formula, system, theory, remark, result
F adatom on the Ir(111) surface with an initial I areal density of 2.9 nm⁻², 1.03 nm² of surface per periodic cell, rev-vdW-DF2, -, net Bader charge on the adsorbate -0.63 e; work function change on adsorption 0.21 eV; highest harmonic wavenumber of the adsorbate 436 cm-1
RuCl(CO) adsorbed on the Al-terminated RuAl(100) surface pre-covered by 5.6 C nm⁻², 1.07 nm² of surface per periodic cell, rev-vdW-DF2, "the surface itself rearranges; the layer rearranges into a higher form than its reference, and a lower one may exist", net Bader charge on the adsorbate -2.52 e; work function change on adsorption 0.51 eV; highest harmonic wavenumber of the adsorbate 1488 cm-1
Ru(EtCp)2 adsorbed on bare monoclinic HfO2(-111), "coverage 0.76 × 10¹⁴ cm⁻², molecular state", r²SCAN+rVV10, -, net Bader charge on the adsorbate 0.04 e; vacuum level shift on adsorption -0.76 eV
SiMe3(NMe2) adsorbed on bare rutile SnO2(110), "coverage 0.78 × 10¹⁴ cm⁻², molecular state", r²SCAN+rVV10, "at best metastable, as a reacted form is lower in r2SCAN+rVV10", net Bader charge on the adsorbate 0.23 e; vacuum level shift on adsorption -1.34 eV
Pt(CH3)2Cp adsorbed on Si-terminated PtSi(011) (axes b < a < c), -, rev-vdW-DF2, -, net Bader charge on the adsorbate -1.16 e; work function change on adsorption (one adsorbate per 1.58 nm²) -0.51 eV; highest harmonic wavenumber of the adsorbate 3101 cm-1
H₂S precursor or reactant on a fluorinated monoclinic ZrO₂(-111) surface with 18.0 fluorine atoms per nm², "coverage 0.75 × 10¹⁴ cm⁻², molecular state", r²SCAN+rVV10, "the surface is metastable, as it has a lower form; a bond of the surface opens", net Bader charge on the adsorbate 0.13 e; vacuum level shift on adsorption -0.29 eV
Hf(OiPr)4 adsorbed on amorphous SiO2 with 2.1 OSiMe3 and 2.1 OH per nm², "coverage 0.69 per nm², intact", r²SCAN+rVV10, "one small patch, and a learned potential made the glass; the surface is metastable, as it has a lower form; at best metastable, as a reacted form is lower in r2SCAN+rVV10", net Bader charge on the adsorbate 0.01 e; vacuum level shift on adsorption 0.05 eV
CH₂C(O)CHCC on Co(0001), -, rev-vdW-DF2, -, net Bader charge on the adsorbate -1.36 e; work function change on adsorption (one adsorbate per 0.85 nm²) -0.29 eV; highest harmonic wavenumber of the adsorbate 3070 cm-1
"Ti(OiPr)4 adsorbed on bare NiSi(010), in the setting Pnma, whose b is the shortest axis", "coverage 0.44 × 10¹⁴ cm⁻², molecular state", r²SCAN+rVV10, "partly dissociated, with a bond stretched by over 18%; the thin slab distorts; the surface is metastable, as it has a lower form", net Bader charge on the adsorbate -0.72 e; work function change on adsorption -1.24 eV
CH2NCH2 adsorbed on Si-terminated NiSi2(111), -, rev-vdW-DF2, -, net Bader charge on the adsorbate -1.67 e; work function change on adsorption (one adsorbate per 1.15 nm²) -0.50 eV; highest harmonic wavenumber of the adsorbate 2996 cm-1
SnF4 adsorbed on bare Cu(111), "coverage 1.14 per nm², intact", r²SCAN+rVV10, "partly dissociated, with a bond stretched by over 18%", net Bader charge on the adsorbate -1.50 e; work function change on adsorption -0.23 eV
Si(CH₃)₂ adsorbed on Al-terminated theta-CuAl₂(001), -, rev-vdW-DF2, -, net Bader charge on the adsorbate -0.96 e; work function change on adsorption (one adsorbate per 1.46 nm²) -0.12 eV; highest harmonic wavenumber of the adsorbate 3001 cm-1
"OH adsorbate on dimerized Si₀.₅Ge₀.₅(100), 2×1 reconstruction, every dimer atom carrying exactly one Cl", "coverage 0.82 × 10¹⁴ cm⁻², molecular state", r²SCAN+rVV10, one random arrangement of the alloy; a bond of the surface opens, net Bader charge on the adsorbate -0.85 e; vacuum level shift on adsorption -0.17 eV; magnitude of the adsorbate's Hirshfeld spin moment 0.00 μB
CCCHCHCHCC on Ru(10-15), -, rev-vdW-DF2, -, net Bader charge on the adsorbate -1.34 e; work function change on adsorption (one adsorbate per 1.35 nm²) -0.29 eV; highest harmonic wavenumber of the adsorbate 3078 cm-1
Hf(HN(CH3)2)N adsorbed on Hf/N-terminated HfN(100), -, rev-vdW-DF2, the program warned about an electronic state, net Bader charge on the adsorbate -0.33 e; work function change on adsorption (one adsorbate per 1.03 nm²) -0.68 eV; highest harmonic wavenumber of the adsorbate 3345 cm-1
adsorbed COS on the distorted bare c-TaN(100) surface, "coverage 0.65 × 10¹⁴ cm⁻², molecular state", r²SCAN+rVV10, "the thin slab distorts; the surface is metastable, as it has a lower form; a bond of the surface opens", net Bader charge on the adsorbate -1.01 e; work function change on adsorption 0.62 eV
"SiF₂I/RuSi(110) (CsCl-type, Ru/Si-terminated)", -, rev-vdW-DF2, -, net Bader charge on the adsorbate 0.00 e; work function change on adsorption (one adsorbate per 0.97 nm²) 0.29 eV; highest harmonic wavenumber of the adsorbate 851 cm-1
H₂S on the bare GaP(110) surface, "coverage 0.80 × 10¹⁴ cm⁻², molecular state", r²SCAN+rVV10, -, net Bader charge on the adsorbate 0.05 e; vacuum level shift on adsorption -0.22 eV
CHCHCHCHCHCC adsorbed on Mo(110), -, rev-vdW-DF2, -, net Bader charge on the adsorbate -2.46 e; work function change on adsorption (one adsorbate per 1.12 nm²) -0.49 eV; highest harmonic wavenumber of the adsorbate 3038 cm-1
adsorbed OH on Rh(211) with preadsorbed O at 7.5 atoms/nm², 1.07 nm² of surface per periodic cell, rev-vdW-DF2, -, net Bader charge on the adsorbate -0.36 e; work function change on adsorption 0.12 eV; highest harmonic wavenumber of the adsorbate 3545 cm-1
Hf(NEtMe)4 adsorbed on bare TiN(100), "coverage 0.56 × 10¹⁴ cm⁻², molecular state", r²SCAN+rVV10, -, net Bader charge on the adsorbate -0.23 e; work function change on adsorption -0.37 eV
CO adsorbed on bare anatase TiO2(101), "coverage 0.86 per nm², intact", r²SCAN+rVV10, -, net Bader charge on the adsorbate 0.03 e; vacuum level shift on adsorption -0.26 eV
SiCl4 adsorbed on β-Si3N4(0001) with 6.0 Cl and 6.0 NH per nm², "coverage 0.67 per nm², intact", r²SCAN+rVV10, -, net Bader charge on the adsorbate 0.00 e; vacuum level shift on adsorption -0.03 eV
"cyclo[CH(SiH₂)CHCHCHCH](ads) on TiSi(210) (Si-terminated, axis convention b < c < a)", -, rev-vdW-DF2, -, net Bader charge on the adsorbate -0.55 e; work function change on adsorption (one adsorbate per 0.97 nm²) -0.70 eV; highest harmonic wavenumber of the adsorbate 3129 cm-1